{"compound": "TlGaF6", "space_group": "R-3", "method": "PET-MAD-S 1.6 (machine-learned potential)", "formation energy [eV/atom]": -2.46}
{"compound": "HfV2AlIn3", "space_group": "Fmm2", "method": "HSE06 hybrid DFT", "formation energy [eV/atom]": -0.02}
{"compound": "Ba₄SiGeTe₄Se₄", "space_group": "Pm, monoclinic", "method": "DFT (PBEsol)", "formation energy [eV/atom]": -1.20}
{"compound": "Hg₂AsI₂", "space_group": "P1̄, triclinic", "method": "HSE06+D3(BJ)", "formation energy [eV/atom]": -0.42}
{"compound": "ordered Si₀.₅Ge₀.₅O₂", "space_group": "P1, triclinic", "method": "DFT (PBEsol)", "formation energy [eV/atom]": -2.24}
{"compound": "YFeSi", "space_group": "P4/nmm", "method": "mBEEF", "formation energy [eV/atom]": -0.55}
{"compound": "Ba₂TaSnO₆", "space_group": "P4/mmm, tetragonal", "method": "rSCAN", "remark": "doubtful: it includes the strain energy of another functional's geometry", "formation energy [eV/atom]": -2.84}
{"compound": "VRh₂Ir", "space_group": "P4/mmm, tetragonal", "method": "HSE06 hybrid DFT", "remark": "doubtful: it includes the strain energy of another functional's geometry", "formation energy [eV/atom]": -0.53}
{"compound": "CaCu₂Se₂", "space_group": "P3̄m1, trigonal", "method": "r2SCAN meta-GGA", "formation energy [eV/atom]": -0.97}
{"compound": "CaMgAsH", "space_group": "P4/nmm, tetragonal", "method": "r2SCAN meta-GGA", "formation energy [eV/atom]": -0.90}
{"compound": "CoPtW₂P₄", "space_group": "P3̄m1, trigonal", "method": "HSE06 hybrid DFT", "formation energy [eV/atom]": -0.45}
{"compound": "VPd₂Cu", "space_group": "P4/mmm, tetragonal", "method": "DFT-LDA", "formation energy [eV/atom]": -0.21}
{"compound": "HfAgGa", "space_group": "P6̄m2, hexagonal", "method": "rev-vdW-DF2", "formation energy [eV/atom]": -0.29}
{"compound": "VGeAs", "space_group": "I4mm, tetragonal", "method": "r2SCAN meta-GGA", "formation energy [eV/atom]": -0.15}
{"compound": "In₅Sn", "space_group": "C2/m, monoclinic", "method": "r2SCAN meta-GGA", "formation energy [eV/atom]": 0.04}
{"compound": "Au₄PdSn₃", "space_group": "Pmm2, orthorhombic", "method": "PET-MAD-S 1.6 (machine-learned potential)", "formation energy [eV/atom]": -0.03}